First-principles data

Calculations on the (10-10) surface of SrMg₅P₄ (strontium magnesium phosphide) (P-3m1) (terminated by a half-occupied layer of Mg₂P₂ over a half-occupied layer of Mg₂P₂ and SrMg, from the bulk band edges) with hybrid DFT (HSE06) yield an IP of 5.41 eV.

With hybrid DFT (HSE06), we obtain for the (11-20) surface of RbNiBr₃ (rubidium nickel bromide) (P6₃/mmc) (terminated by Br over RbNiBr, from the bulk band edges) an IP of 7.22 eV.

With hybrid DFT (HSE06), we obtain for the (100) surface of CaSc₂S₄ (calcium scandium sulfide) (Pnma) (terminated by Ca over S, from the bulk band edges) an IP of 5.44 eV.

Calculations on the (210) surface of GaNb₃O₉ (gallium niobium oxide) (Pmc2₁) (terminated by 2 O over O, from the bulk band edges) with DFT (r2SCAN) yield an IP of 7.96 eV.

With hybrid DFT (HSE06), we obtain for the (001) surface of Sr₂InTaO₆ (strontium indium tantalum oxide) (C2/m) (terminated by a half-occupied layer of In over O, from the bulk band edges) an IP of 5.38 eV.

Calculations on the (101) surface of LaCuMgS₃ (lanthanum copper magnesium sulfide) (P2₁/m) (terminated by S over Mg, from the bulk band edges) with hybrid DFT (HSE06) yield an IP of 5.79 eV.

Calculations on the (110) surface of LiTa3O8 (C2/c) (ending in O over O, from the bulk band edges) with hybrid DFT (HSE06) yield an IP of 10.17 eV.

Calculations on the LaCoB₃O₇(021) surface (Cmme) (terminated by O over 2 Co, from the bulk band edges) with hybrid DFT (HSE06) yield an IP of 6.31 eV.